{"formula": "HCOO adsorbed on Rh(111) precovered with 1.9 acac per nm²", "case": "1.57 nm² cell, acac: acetylacetonate", "xc": "rev-vdW-DF2", "shortest bond from adsorbate O to surface Rh [Å]": 2.10, "O-C bond length within the adsorbate [Å]": 1.26, "C-H bond length within the adsorbate [Å]": 1.11}